Computed values

| Compound | Space group | Method | Elastic constant C44 [GPa] | Poisson's ratio (Hill average) | Longitudinal speed of sound in a polycrystal [km/s] | Transverse speed of sound in a polycrystal [km/s] | Elastic Debye temperature [K] |
|---|---|---|---|---|---|---|---|
| SrLa | P-6m2 | SevenNet-0 (machine-learned potential) | 2.89 | 0.377 | 2.422 | 1.076 | 101.9 |